Computed values

| formula | system | method | remark | result |
|---|---|---|---|---|
| MoCl5 adsorbed at the bare (100) face of cubic TaN, distorted | coverage 0.65 per nm², intact | r²SCAN+rVV10 | the thin slab distorts; the surface is metastable, as it has a lower form | length of the shortest adsorbate-to-surface Mo-Ta bond 2.76 Å; length of the shortest adsorbate-to-surface Cl-Ta bond 2.41 Å; length of the shortest adsorbate-to-surface Mo-N bond 2.23 Å; largest change in molybdenum-chlorine bond length on adsorption 0.281 Å |
| MeNH2 adsorbed on α-cristobalite SiO2(101) with 4.9 single silanols per nm² | coverage 0.61 per nm², intact | RPA@PBEsol//r²SCAN+rVV10 | the same calculation in CCSD(T)-corrected RPA+rSE missed its lab check | binding energy to the surface (negative if bound) -0.71 eV |